Simulation summary

According to r2SCAN+rVV10, C26H22N4O2 (P-1) has a mean Bader charge on carbon atoms of 0.19 e, a mean Bader charge on hydrogen atoms of 0.13 e, a mean Bader charge on oxygen atoms of -1.24 e and a mean Bader charge on nitrogen atoms of -1.31 e. At the r2SCAN+U level, BaMnF5 (C2/c) shows a mean Bader charge on barium atoms of 1.76 e, a mean Bader charge on manganese atoms of 2.01 e and a mean Bader charge on fluorine atoms of -0.75 e. At the r2SCAN+rVV10 level, Ba8P5H (I-4) shows a mean Bader charge on barium atoms of 1.27 e, a mean Bader charge on phosphorus atoms of -1.88 e and a mean Bader charge on hydrogen atoms of -0.78 e. At the r2SCAN+U+rVV10 level, Ba2VBr6 (P21/c) shows a mean Bader charge on barium atoms of 1.57 e, a mean Bader charge on vanadium atoms of 1.34 e and a mean Bader charge on bromine atoms of -0.75 e. At the r2SCAN+rVV10 level, EuMn2O8 (P-3m1) shows a mean Bader charge on europium atoms of 2.09 e, a mean Bader charge on manganese atoms of 2.09 e and a mean Bader charge on oxygen atoms of -0.78 e. At the r2SCAN+rVV10 level, Cs3ThBr7 (Cm) shows a mean Bader charge on cesium atoms of 0.85 e, a mean Bader charge on thorium atoms of 2.48 e and a mean Bader charge on bromine atoms of -0.72 e. At the r2SCAN+rVV10 level, C28H24Cu2N6O12 (P-1) shows a mean Bader charge on nitrogen atoms of -0.59 e, a mean Bader charge on hydrogen atoms of 0.19 e, a mean Bader charge on copper atoms of 1.22 e, a mean Bader charge on carbon atoms of 0.27 e and a mean Bader charge on oxygen atoms of -0.92 e. According to r2SCAN+rVV10, CsPuH2Br8 (P-1) has a mean Bader charge on cesium atoms of 0.87 e, a mean Bader charge on plutonium atoms of 2.04 e, a mean Bader charge on hydrogen atoms of 0.19 e and a mean Bader charge on bromine atoms of -0.41 e. At the r2SCAN level, LaCu4Ge2 (Cmmm) shows a mean Bader charge on lanthanum atoms of 1.52 e, a mean Bader charge on copper atoms of -0.11 e and a mean Bader charge on germanium atoms of -0.55 e. At the r2SCAN level, Y6As3P2S (C2/m) shows a mean Bader charge on yttrium atoms of 1.83 e, a mean Bader charge on arsenic atoms of -1.86 e, a mean Bader charge on phosphorus atoms of -1.94 e and a mean Bader charge on sulfur atoms of -1.54 e. At the r2SCAN level, ScMgAgAu (F-43m) shows a mean Bader charge on scandium atoms of 1.61 e, a mean Bader charge on magnesium atoms of 1.57 e, a mean Bader charge on silver atoms of -1.17 e and a mean Bader charge on gold atoms of -2.01 e. At the r2SCAN level, La3AcRu (C2/m) shows a mean Bader charge on lanthanum atoms of 0.55 e, a mean Bader charge on actinium atoms of 0.38 e and a mean Bader charge on ruthenium atoms of -2.03 e.